First-principles data

| Crystal | Symmetry | Case | measured | Theory | Remark | Result |
|---|---|---|---|---|---|---|
| Mo3 Ti2 | R-3m | (11-20) slab, slab thickness = 11.0 Å | - | BEEF-vdW | - | work function 4.72 eV |
| La2 O1 S2 | Cmc2_1 | (010) slab, slab thickness = 22.9 Å | - | LDA | doubtful: it includes the strain energy of another functional's geometry | surface energy 0.91 J/m² |
| Ag1 As1 S1 | Pnma | (001) slab, slab thickness = 14.8 Å | - | HISS | - | work function 5.13 eV |
| Mg2SiO4 | P-3m1 | Pb substituting for Si, 1 in 4 | undoped Mg2SiO4 (forsterite, Pnma): optical gap = 7.5 eV (single crystal, onset of absorption, possibly excitonic, band gap may be higher, optical transmission) | LAK | - | calculated widest gap near the Fermi level 2.796 eV; calculated gap between filled and empty levels 2.796 eV |
| In1 Ni10 Sn5 | Immm | - | - | HSE03 | - | calculated band gap 0.00 eV |
| Ag1 F4 Na1 O4 V2 | P2/c | neutral Va(Ag), 48-atom supercell, elemental reference states | - | LDA | doubtful: it includes the strain energy of another functional's geometry | formation energy 1.53 eV |
| Hf1 S3 Se3 Zr2 | Cm | - | - | rev-vdW-DF2 | - | volume 23.7 Å³ per atom |
| Ca1 O6 S2 | R3 | - | - | SevenNet-l3i5+D3(BJ) (machine-learned potential) | without LO-TO splitting | highest zone-center phonon 1142 cm⁻¹ |
| CdO | Fm-3m | (001) surface, 11.8 Å film | - | PBEsol+SOC | - | density of states within about 0.2 eV of the Fermi level 0.194 states/eV per atom |
| Al5 P1 Ru6 | Immm | neutral Al(Ru) (next to 6 Al, 2 P and 6 Ru), 24-atom supercell, elemental reference states | - | optPBE-vdW | doubtful: it includes the strain energy of another functional's geometry | formation energy 0.11 eV |
| NbTi5C6 | C2/m | (010) surface, 13.8 Å film | - | r²SCAN | - | density of states within about 0.2 eV of the Fermi level 0.277 states/eV per atom |
| Ba1 In2 Ir1 | Cmcm | (110) slab, slab thickness = 8.2 Å | - | HSE06 | - | work function 3.75 eV |